Simulation summary

According to HSEsol, AcCsF<sub>4</sub> (P4/mmm, no. 123) (ε = +3% along [001], all other strain components zero) has a calculated smallest direct gap of 8.009 eV.

At the r2SCAN level, SrCu2O2 (I41/amd) (-2% uniaxial strain along [001]) shows a volume of 14.7 Å³/atom.

At the HSE06 level, La3In2 (Immm) (-2.4% biaxial strain in the (010) plane) (remark: without LO-TO splitting) shows a top optical phonon of 152 cm-1.

According to rVV10, Sn<sub>3</sub>S<sub>3</sub>Se<sub>2</sub>Te (R3, no. 146) has a lowest optical phonon at the zone centre (negative if imaginary) of 55.15 cm⁻¹.

According to r2SCAN, PbAgCsF<sub>6</sub> (P312, no. 149) (remark: without LO-TO splitting) has a top optical phonon of 490 cm-1.

According to r2SCAN+rVV10, Ba2SnI6 (C2/m) (on the lattice of Sr2SnI6) has a lowest optical phonon at the zone centre (negative if imaginary) of 27.06 cm⁻¹.

At the PBEsol level, TlZnCsF<sub>4</sub> (I4mm, no. 107) shows an energy of formation of -2.28 eV/atom.

According to r2SCAN, stannite SnCdAg<sub>2</sub>Se<sub>4</sub> has a volume of 28.0 Å³/atom.